Relaxed structures from a DFT study of these cases:
- a 2-atom Mg cluster on monolayer h-BN
- a single Mg adatom on monolayer h-BN
- a 3-atom Mg cluster on monolayer h-BN
- a 4-atom Mg cluster on monolayer h-BN
- a 5-atom Mg cluster on monolayer h-BN
- a 6-atom Mg cluster on monolayer h-BN

They can include metastable forms and reference structures, such as a clean host or a free molecule. Learned potentials proposed many of the starting structures, and made any amorphous part.

A slab (B25Mg5N25), relaxed in rev-vdW-DF2:
55
Lattice="12.5465 0 0 6.2732 10.8656 0 0 0 18.5725" pbc="T T F"
B 5.02 0 1.988
B 7.529 -0.001 2.013
B 10.037 0 2.018
N 1.254 0.724 1.984
N 3.764 0.724 1.984
N 6.274 0.724 1.994
N 8.783 0.724 2.017
N 11.292 0.724 1.997
B 3.764 2.174 1.984
B 6.275 2.173 2.002
B 8.783 2.172 2.015
B 11.291 2.172 1.997
B 13.8 2.174 1.978
N 2.509 2.898 1.978
N 5.018 2.897 1.994
N 7.528 2.897 2.015
N 10.037 2.897 2.007
N 12.546 2.898 1.986
B 5.019 4.348 2.011
B 7.528 4.346 2.026
B 10.038 4.346 2.018
B 12.546 4.348 1.995
B 15.056 4.349 1.992
N 3.764 5.071 2.009
N 6.273 5.07 2.028
N 8.783 5.07 2.028
N 11.292 5.071 2.01
N 13.801 5.072 1.992
B 3.763 6.52 2.026
B 6.273 6.519 2.033
B 8.783 6.519 2.025
B 11.292 6.52 2.015
B 13.801 6.521 2.012
N 5.018 7.244 2.035
N 7.528 7.244 2.027
N 10.037 7.244 2.011
N 12.547 7.244 2.014
N 15.056 7.244 2.027
B 5.018 8.692 2.03
B 7.527 8.691 2.012
B 10.037 8.691 1.997
B 12.548 8.692 2.009
B 15.056 8.692 2.03
N 6.273 9.416 2.015
N 8.783 9.417 1.989
N 11.292 9.417 1.992
N 13.801 9.417 2.019
N 16.31 9.417 2.03
B 6.271 10.863 1.995
B 8.783 10.864 1.983
Mg 1.746 0.648 5.526
Mg 4.861 1.88 5.606
Mg 11.568 2.47 5.62
Mg 14.479 3.992 5.611
Mg 10.612 9.506 5.601

A slab (B25Mg5N25), relaxed in PBEsol:
55
Lattice="12.5185 0 0 6.2592 10.8413 0 0 0 18.5311" pbc="T T F"
N 3.756 5.058 1.919
B 16.271 6.503 1.93
N 15.022 7.228 1.919
B 0 0.001 2.027
B 2.504 0 2.03
B 5.008 0 2.027
B 7.511 0.001 2.017
B 10.014 0.001 2.017
N 1.252 0.723 2.028
N 3.755 0.723 2.023
N 6.259 0.723 2.024
N 8.763 0.723 2.025
N 11.267 0.723 2.029
B 1.252 2.168 2.013
B 3.757 2.168 2.001
B 6.26 2.168 2.017
B 8.762 2.168 2.034
B 11.265 2.168 2.033
N 2.504 2.891 1.985
N 5.008 2.891 1.988
N 7.511 2.891 2.025
N 10.015 2.891 2.037
N 12.518 2.891 2.02
B 2.506 4.334 1.952
B 5.009 4.335 1.966
B 7.511 4.335 2.018
B 10.014 4.336 2.033
B 12.517 4.335 2.002
N 6.26 5.059 1.986
N 8.763 5.059 2.03
N 11.267 5.059 2.02
N 13.771 5.059 1.97
B 6.261 6.503 1.987
B 8.764 6.504 2.027
B 11.267 6.505 2.013
B 13.77 6.508 1.952
N 5.007 7.228 1.967
N 7.511 7.227 2.017
N 10.015 7.227 2.028
N 12.519 7.228 1.984
B 7.512 8.673 2.023
B 10.016 8.674 2.03
B 12.519 8.674 2
B 15.021 8.675 1.965
B 17.526 8.676 1.986
N 6.259 9.396 2.016
N 8.763 9.395 2.033
N 11.267 9.396 2.023
N 13.77 9.396 1.987
N 16.274 9.396 1.985
Mg 14.436 5.448 5.367
Mg 4.478 6.941 5.372
Mg 14.323 8.581 6.149
Mg 4.586 3.81 6.154
Mg 15.713 6.194 7.94

A slab (B25Mg5N25), relaxed in rev-vdW-DF2:
55
Lattice="12.5465 0 0 6.2732 10.8656 0 0 0 18.5725" pbc="T T F"
N 3.763 5.072 1.935
B 16.309 6.52 1.936
N 15.055 7.244 1.934
B -0.001 0 2.029
B 2.51 0.001 2.036
B 5.02 0 2.034
B 7.529 -0.001 2.024
B 10.036 0.001 2.022
N 1.254 0.724 2.032
N 3.765 0.724 2.031
N 6.275 0.724 2.032
N 8.782 0.725 2.032
N 11.291 0.724 2.033
B 1.256 2.172 2.015
B 3.765 2.172 2.008
B 6.273 2.172 2.025
B 8.781 2.174 2.04
B 11.292 2.173 2.035
N 2.51 2.897 1.991
N 5.019 2.898 2
N 7.527 2.898 2.033
N 10.037 2.897 2.042
N 12.547 2.897 2.019
B 2.511 4.344 1.957
B 5.018 4.346 1.974
B 7.529 4.346 2.022
B 10.037 4.345 2.035
B 12.545 4.345 2
N 6.273 5.069 1.99
N 8.783 5.071 2.033
N 11.292 5.07 2.019
N 13.802 5.071 1.965
B 6.276 6.517 1.984
B 8.783 6.519 2.029
B 11.291 6.519 2.015
B 13.799 6.522 1.957
N 5.02 7.243 1.96
N 7.527 7.244 2.015
N 10.037 7.244 2.032
N 12.546 7.245 1.99
B 5.018 8.694 1.984
B 7.529 8.693 2.023
B 10.037 8.693 2.036
B 12.546 8.694 2.008
B 15.056 8.693 1.973
N 6.273 9.416 2.014
N 8.782 9.418 2.039
N 11.291 9.416 2.031
N 13.802 9.416 1.999
N 16.311 9.417 1.989
Mg 14.47 5.458 5.386
Mg 4.543 6.986 5.392
Mg 4.674 3.748 6.114
Mg 14.334 8.695 6.112
Mg 15.774 6.22 7.999

A slab (B25Mg6N25), relaxed in r2SCAN+rVV10:
56
Lattice="12.4975 0 0 6.2488 10.8232 0 0 0 18.5" pbc="T T F"
B 8.746 2.163 1.95
B 11.248 2.163 1.941
N 9.997 2.886 1.905
N 12.498 2.886 1.949
B 9.99 4.325 1.929
N 8.748 5.051 1.94
B 2.499 0 2.029
B 4.998 0.001 2.033
B 7.498 0.001 2.013
B 9.998 0 1.992
N 1.25 0.721 2.007
N 3.749 0.722 2.033
N 6.249 0.722 2.02
N 8.748 0.722 1.984
N 11.248 0.722 1.97
B 1.252 2.162 1.993
B 3.75 2.164 2.028
B 6.247 2.164 2.006
N 2.499 2.886 2.011
N 4.999 2.886 2.021
N 7.498 2.886 1.966
B 2.502 4.328 2.011
B 4.999 4.329 2.02
B 7.495 4.329 1.969
B 12.506 4.325 1.962
N 11.248 5.05 1.986
N 3.749 5.051 2.025
N 6.249 5.05 2
N 13.748 5.051 1.987
B 3.75 6.494 2.03
B 6.249 6.494 2.016
B 8.747 6.495 1.98
B 11.248 6.502 1.986
B 13.749 6.495 2.01
N 4.999 7.215 2.03
N 7.499 7.215 2.006
N 9.998 7.216 1.985
N 12.497 7.216 2.009
N 14.997 7.215 2.027
B 5 8.659 2.027
B 7.499 8.659 2.023
B 9.997 8.661 2.018
B 12.497 8.662 2.025
B 14.997 8.659 2.027
N 6.249 9.38 2.021
N 8.749 9.38 2.026
N 11.248 9.381 2.028
N 13.747 9.381 2.025
N 16.247 9.381 2.02
B 6.25 10.822 2.004
Mg 11.145 4.766 4.912
Mg 8.354 3.525 5.794
Mg 11.357 1.733 5.871
Mg 8.902 6.588 6.186
Mg 13.753 3.707 6.329
Mg 10.703 4.15 7.734

A slab (B25Mg6N25), relaxed in r2SCAN+rVV10:
56
Lattice="12.4975 0 0 6.2488 10.8232 0 0 0 18.5" pbc="T T F"
B 2.499 0.002 1.943
B 4.998 0.002 1.949
N 3.749 0.722 1.931
N 8.748 9.38 1.939
N 11.248 9.38 1.945
B 0 0.001 1.996
B 7.5 0.001 1.995
B 9.998 0 2.021
N 1.25 0.723 1.973
N 6.249 0.721 1.984
N 8.748 0.722 2.02
N 11.248 0.72 2.019
B 1.25 2.167 1.998
B 3.75 2.165 1.978
B 6.249 2.165 2.008
B 8.748 2.166 2.032
B 11.248 2.164 2.028
N 2.501 2.887 1.995
N 4.999 2.886 2.002
N 7.497 2.886 2.03
N 9.998 2.886 2.037
N 12.497 2.886 2.02
B 2.5 4.33 2.015
B 4.999 4.329 2.024
B 7.498 4.329 2.034
B 9.998 4.329 2.031
B 12.498 4.329 2.02
N 3.749 5.05 2.023
N 6.249 5.051 2.033
N 8.748 5.051 2.028
N 11.248 5.051 2.016
N 13.747 5.051 2.012
B 3.75 6.493 2.021
B 6.249 6.493 2.023
B 8.748 6.493 2.004
B 11.246 6.492 1.992
B 13.749 6.493 1.998
N 4.999 7.215 2.023
N 7.499 7.216 2.002
N 9.998 7.216 1.975
N 12.497 7.215 1.978
N 14.997 7.216 2.004
B 4.998 8.657 2.015
B 7.497 8.657 1.975
B 9.998 8.657 1.951
B 12.5 8.658 1.965
B 14.998 8.659 2.002
N 6.248 9.38 1.998
N 13.747 9.38 1.978
N 16.247 9.379 2.015
Mg 8.31 9.761 5.394
Mg 11.47 9.819 5.451
Mg 13.137 7.235 5.568
Mg 3.618 1.584 5.968
Mg 10.03 7.094 6.226
Mg 9.739 9.907 7.958

A slab (B25Mg6N25), relaxed in r2SCAN+rVV10:
56
Lattice="12.4975 0 0 6.2488 10.8232 0 0 0 18.5" pbc="T T F"
B 0.002 0.002 1.987
B 2.501 0 2.003
B 4.999 0 2.018
B 7.497 0.001 2.003
B 9.996 0.002 1.987
N 1.25 0.722 1.992
N 3.749 0.721 2.016
N 6.249 0.722 2.016
N 8.748 0.722 1.992
N 11.248 0.722 1.987
B 1.251 2.165 2.006
B 3.749 2.164 2.018
B 6.248 2.164 2.018
B 8.747 2.165 2.005
B 11.248 2.167 1.997
N 2.499 2.886 2.012
N 4.999 2.886 2.016
N 7.498 2.886 2.011
N 9.998 2.886 2.002
N 12.498 2.887 2.003
B 2.499 4.328 2.006
B 4.999 4.328 2.003
B 7.498 4.328 2.005
B 9.998 4.33 2.01
B 12.497 4.33 2.011
N 3.749 5.051 1.992
N 6.249 5.05 1.992
N 8.748 5.051 2.002
N 11.248 5.051 2.013
N 13.747 5.051 2.003
B 3.749 6.491 1.987
B 6.25 6.491 1.987
B 8.75 6.493 1.997
B 11.248 6.494 2.011
B 13.745 6.493 1.998
N 4.999 7.215 1.983
N 7.499 7.215 1.987
N 9.998 7.215 2.003
N 12.497 7.215 2.003
N 14.997 7.215 1.988
B 4.999 8.658 1.984
B 7.501 8.659 1.987
B 9.999 8.659 2.006
B 12.497 8.659 2.006
B 14.995 8.659 1.987
N 6.249 9.38 1.983
N 8.748 9.38 1.992
N 11.248 9.38 2.012
N 13.747 9.38 1.992
N 16.247 9.38 1.983
Mg 11.251 1.42 5.566
Mg 5.002 6.682 5.562
Mg 8.107 6.869 5.566
Mg 14.403 6.871 5.558
Mg 6.713 9.648 5.565
Mg 15.787 9.648 5.563

A slab (B25Mg6N25), relaxed in r2SCAN+rVV10:
56
Lattice="12.4975 0 0 6.2488 10.8232 0 0 0 18.5" pbc="T T F"
B 0 0 2.016
B 2.499 0 2.015
B 5 0.002 1.997
B 7.499 0.003 1.985
B 9.998 0.002 1.998
N 1.25 0.722 2.02
N 3.75 0.721 2.008
N 6.249 0.722 1.986
N 8.748 0.722 1.986
N 11.248 0.722 2.01
B 1.25 2.164 2.015
B 3.751 2.165 2.011
B 6.249 2.166 2.005
B 8.748 2.166 2.006
B 11.246 2.166 2.013
N 2.5 2.886 2.008
N 4.999 2.886 2.008
N 7.499 2.886 2.009
N 9.998 2.886 2.01
N 12.498 2.886 2.009
B 2.502 4.328 1.996
B 5 4.329 2.004
B 7.499 4.329 2.014
B 9.997 4.329 2.005
B 12.495 4.329 1.997
N 3.75 5.051 1.984
N 6.249 5.051 2.008
N 8.748 5.051 2.009
N 11.247 5.051 1.985
N 13.747 5.051 1.993
B 3.752 6.492 1.984
B 6.25 6.493 2.004
B 8.747 6.493 2.005
B 11.245 6.493 1.984
B 13.747 6.493 1.988
N 4.999 7.215 1.984
N 7.499 7.215 2.008
N 9.998 7.215 1.985
N 12.497 7.215 1.986
N 14.997 7.215 1.985
B 5.001 8.657 1.997
B 7.498 8.657 2.012
B 9.996 8.657 1.997
B 12.497 8.659 1.988
B 14.998 8.659 1.989
N 6.249 9.38 2.009
N 8.748 9.38 2.009
N 11.247 9.38 1.993
N 13.747 9.38 1.986
N 16.247 9.38 1.994
Mg 13.75 4.344 5.567
Mg 12.044 6.939 5.558
Mg 15.462 6.937 5.557
Mg 10.65 9.714 5.567
Mg 16.847 9.712 5.562
Mg 13.751 9.9 5.558

A slab (B25Mg6N25), relaxed in r2SCAN+rVV10:
56
Lattice="12.4975 0 0 6.2488 10.8232 0 0 0 18.5" pbc="T T F"
B 11.248 2.162 1.947
N 9.998 2.885 1.915
B 9.987 4.323 1.942
N 8.748 5.051 1.943
B 0.001 0 2.003
B 2.5 0.001 2.025
B 4.999 0.001 2.03
B 7.498 0 2.014
B 9.998 -0.001 1.994
N 1.251 0.722 2.004
N 3.75 0.722 2.029
N 6.249 0.722 2.019
N 8.748 0.722 1.986
N 11.247 0.722 1.971
B 1.253 2.163 1.99
B 3.751 2.164 2.022
B 6.248 2.164 2.005
B 8.745 2.162 1.955
N 2.5 2.886 2.003
N 5 2.886 2.016
N 7.498 2.886 1.966
N 12.498 2.886 1.951
B 2.504 4.328 2.003
B 5 4.329 2.015
B 7.495 4.328 1.971
B 12.508 4.324 1.971
N 11.246 5.049 2.022
N 3.75 5.05 2.017
N 6.249 5.051 1.997
N 13.748 5.05 1.981
B 3.75 6.493 2.026
B 6.248 6.494 2.013
B 8.745 6.496 1.98
B 11.246 6.505 1.994
B 13.75 6.494 2.008
N 4.999 7.215 2.027
N 7.499 7.216 2.003
N 9.998 7.216 1.984
N 12.497 7.215 2.01
N 14.996 7.215 2.025
B 5 8.659 2.026
B 7.498 8.66 2.02
B 9.997 8.663 2.015
B 12.498 8.662 2.024
B 14.998 8.659 2.026
N 6.249 9.381 2.021
N 8.748 9.381 2.022
N 11.248 9.38 2.026
N 13.747 9.38 2.025
N 16.247 9.38 2.02
Mg 11.116 4.841 4.757
Mg 11.397 1.891 5.875
Mg 8.403 3.652 5.904
Mg 13.76 3.861 6.135
Mg 9.002 6.669 6.19
Mg 10.882 4.397 7.625

A slab (B25Mg6N25), relaxed in r2SCAN+rVV10:
56
Lattice="12.4975 0 0 6.2488 10.8232 0 0 0 18.5" pbc="T T F"
N 12.497 7.215 1.93
B 12.486 8.652 1.95
N 11.247 9.38 1.929
B 0.001 0 2.024
B 2.499 0 1.999
B 4.996 0.002 1.963
B 7.498 0.013 1.993
B 10.001 0.001 2.016
N 1.25 0.721 2.018
N 3.749 0.721 1.983
N 6.249 0.722 1.967
N 8.748 0.722 2.004
N 11.247 0.721 2.025
B 1.25 2.165 2.021
B 3.749 2.165 2.008
B 6.248 2.169 1.999
B 8.749 2.169 2.013
B 11.248 2.166 2.023
N 2.5 2.886 2.016
N 4.999 2.886 2.009
N 7.499 2.887 2.009
N 9.998 2.887 2.018
N 12.497 2.886 2.018
B 2.5 4.329 2.007
B 4.999 4.33 2.02
B 7.498 4.331 2.022
B 9.998 4.33 2.011
B 12.497 4.329 1.999
N 3.749 5.051 2.01
N 6.249 5.051 2.025
N 8.748 5.051 2.017
N 11.247 5.051 1.988
N 13.747 5.051 1.982
B 3.753 6.491 2.001
B 6.25 6.493 2.024
B 8.748 6.494 2.008
B 11.245 6.492 1.965
B 13.748 6.49 1.964
N 5 7.215 2.012
N 7.499 7.215 2.018
N 9.998 7.216 1.977
N 14.998 7.215 1.969
B 5.003 8.656 2.015
B 7.499 8.658 2.012
B 9.995 8.657 1.965
B 15.008 8.652 1.996
N 6.249 9.38 2.019
N 8.748 9.38 1.988
N 13.746 9.379 2.047
N 16.247 9.379 2.006
Mg 13.561 9.318 4.714
Mg 10.661 9.617 5.929
Mg 12.446 6.631 5.954
Mg 6.397 1.175 6.11
Mg 15.477 7.269 6.157
Mg 13.223 9.138 7.61

A slab (B25Mg6N25), relaxed in PBEsol:
56
Lattice="12.5185 0 0 6.2592 10.8413 0 0 0 18.5311" pbc="T T F"
B 0.002 0.002 1.994
B 2.505 0.001 2.005
B 5.007 0 2.016
B 7.509 0.001 2.005
B 10.013 0.002 1.994
N 1.252 0.723 1.996
N 3.756 0.723 2.014
N 6.259 0.723 2.014
N 8.762 0.723 1.996
N 11.267 0.723 1.994
B 1.253 2.169 2.008
B 3.756 2.168 2.016
B 6.259 2.168 2.015
B 8.762 2.169 2.008
B 11.267 2.17 2.004
N 2.504 2.891 2.012
N 5.008 2.891 2.014
N 7.511 2.891 2.011
N 10.014 2.891 2.006
N 12.519 2.891 2.007
B 2.504 4.336 2.008
B 5.008 4.335 2.005
B 7.512 4.336 2.008
B 10.016 4.337 2.012
B 12.518 4.337 2.013
N 3.756 5.059 1.996
N 6.26 5.059 1.996
N 8.764 5.059 2.006
N 11.267 5.059 2.015
N 13.77 5.058 2.007
B 3.755 6.503 1.995
B 6.26 6.503 1.994
B 8.765 6.504 2.004
B 11.267 6.504 2.013
B 13.768 6.503 2.005
N 5.008 7.227 1.989
N 7.512 7.228 1.994
N 10.015 7.227 2.007
N 12.518 7.228 2.007
N 15.021 7.227 1.995
B 5.007 8.673 1.989
B 7.514 8.674 1.994
B 10.015 8.673 2.008
B 12.517 8.673 2.008
B 15.019 8.673 1.995
N 6.259 9.396 1.988
N 8.764 9.397 1.996
N 11.266 9.396 2.012
N 13.769 9.396 1.996
N 16.273 9.396 1.989
Mg 11.269 1.423 5.487
Mg 5.011 6.701 5.496
Mg 8.12 6.88 5.487
Mg 14.424 6.881 5.484
Mg 6.718 9.661 5.497
Mg 15.819 9.661 5.496

A slab (B25Mg6N25), relaxed in rev-vdW-DF2:
56
Lattice="12.5465 0 0 6.2732 10.8656 0 0 0 18.5725" pbc="T T F"
B 0.001 0.002 1.987
B 2.51 0.001 2.014
B 5.019 0 2.033
B 7.527 0 2.014
B 10.036 0.002 1.987
N 1.255 0.724 2.002
N 3.764 0.724 2.031
N 6.273 0.724 2.032
N 8.783 0.724 2.003
N 11.292 0.725 1.989
B 1.255 2.174 2.016
B 3.764 2.173 2.033
B 6.273 2.173 2.034
B 8.782 2.174 2.017
B 11.292 2.175 2.005
N 2.509 2.897 2.025
N 5.019 2.898 2.032
N 7.528 2.898 2.026
N 10.037 2.897 2.013
N 12.547 2.898 2.012
B 2.509 4.345 2.016
B 5.019 4.345 2.014
B 7.528 4.345 2.017
B 10.038 4.346 2.02
B 12.546 4.346 2.02
N 3.764 5.071 2.003
N 6.273 5.071 2.003
N 8.783 5.071 2.013
N 11.292 5.071 2.023
N 13.801 5.071 2.012
B 3.763 6.517 1.987
B 6.274 6.517 1.987
B 8.784 6.518 2.005
B 11.292 6.519 2.02
B 13.8 6.519 2.005
N 5.019 7.244 1.977
N 7.528 7.244 1.989
N 10.037 7.244 2.012
N 12.546 7.244 2.013
N 15.056 7.243 1.989
B 5.019 8.693 1.973
B 7.53 8.693 1.987
B 10.038 8.693 2.016
B 12.546 8.693 2.016
B 15.054 8.693 1.987
N 6.273 9.417 1.976
N 8.783 9.417 2.002
N 11.292 9.417 2.025
N 13.801 9.417 2.003
N 16.31 9.417 1.977
Mg 11.294 1.536 5.607
Mg 5.021 6.685 5.575
Mg 8.232 6.839 5.607
Mg 14.355 6.838 5.611
Mg 6.761 9.698 5.574
Mg 15.827 9.698 5.575

A slab (B25Mg6N25), relaxed in PBEsol:
56
Lattice="12.5185 0 0 6.2592 10.8413 0 0 0 18.5311" pbc="T T F"
B 0.001 0 2.014
B 2.503 0 2.008
B 5.005 0.001 1.978
B 7.511 0.009 1.971
B 10.017 0.001 1.994
N 1.252 0.723 2.015
N 3.756 0.723 1.998
N 6.259 0.724 1.974
N 8.763 0.723 1.986
N 11.267 0.723 2.007
B 1.252 2.168 2.019
B 3.756 2.169 2.018
B 6.259 2.171 2.009
B 8.763 2.172 2.009
B 11.267 2.169 2.015
N 2.504 2.891 2.021
N 5.008 2.891 2.023
N 7.511 2.891 2.018
N 10.015 2.891 2.016
N 12.519 2.891 2.016
B 2.504 4.336 2.018
B 5.008 4.337 2.031
B 7.511 4.338 2.03
B 10.014 4.337 2.019
B 12.519 4.336 2.009
N 3.756 5.059 2.024
N 6.259 5.059 2.033
N 8.763 5.059 2.025
N 11.266 5.059 2.006
N 13.771 5.06 2
B 3.758 6.503 2.01
B 6.26 6.504 2.029
B 8.762 6.504 2.019
B 11.264 6.503 1.987
B 13.77 6.503 1.981
N 5.008 7.227 2.018
N 7.511 7.228 2.024
N 10.014 7.227 1.997
N 12.518 7.227 1.954
N 15.023 7.227 1.977
B 5.01 8.671 2.009
B 7.511 8.672 2.017
B 10.012 8.672 1.986
B 12.511 8.669 1.953
B 15.029 8.668 1.973
N 6.259 9.396 2.015
N 8.763 9.396 2.003
N 11.266 9.395 1.952
N 13.77 9.396 1.98
N 16.274 9.396 1.986
Mg 13.722 9.41 4.86
Mg 12.572 6.689 5.948
Mg 10.76 9.689 5.906
Mg 6.474 1.23 6.291
Mg 15.594 7.333 6.357
Mg 13.259 9.176 7.714

A slab (B25Mg6N25), relaxed in rev-vdW-DF2:
56
Lattice="12.5465 0 0 6.2732 10.8656 0 0 0 18.5725" pbc="T T F"
N 12.546 7.243 1.936
B 12.541 8.689 1.93
N 11.291 9.417 1.936
B 0.001 0 2.035
B 2.509 0 2.015
B 5.017 0.001 1.967
B 7.528 0.006 1.958
B 10.039 0.001 2.003
N 1.255 0.724 2.035
N 3.764 0.724 1.997
N 6.273 0.725 1.966
N 8.783 0.725 1.99
N 11.292 0.724 2.028
B 1.255 2.173 2.037
B 3.764 2.174 2.025
B 6.273 2.175 2.012
B 8.783 2.176 2.019
B 11.292 2.174 2.034
N 2.51 2.898 2.035
N 5.019 2.897 2.031
N 7.528 2.898 2.026
N 10.037 2.898 2.032
N 12.547 2.898 2.034
B 2.51 4.346 2.025
B 5.019 4.346 2.042
B 7.528 4.347 2.044
B 10.037 4.346 2.03
B 12.546 4.346 2.015
N 3.764 5.071 2.03
N 6.273 5.071 2.048
N 8.783 5.071 2.038
N 11.292 5.071 2.007
N 13.801 5.071 1.998
B 3.766 6.518 2.013
B 6.274 6.519 2.045
B 8.782 6.519 2.028
B 11.29 6.518 1.978
B 13.801 6.517 1.968
N 5.019 7.244 2.028
N 7.528 7.244 2.039
N 10.037 7.244 1.992
N 15.056 7.243 1.967
B 5.021 8.691 2.022
B 7.528 8.692 2.031
B 10.036 8.692 1.978
B 15.062 8.689 1.96
N 6.274 9.416 2.034
N 8.783 9.417 2.008
N 13.801 9.417 1.952
N 16.311 9.416 1.99
Mg 13.74 9.42 4.946
Mg 12.526 6.614 5.875
Mg 10.702 9.77 5.877
Mg 6.521 1.318 6.276
Mg 15.662 7.22 6.268
Mg 13.184 9.097 7.821
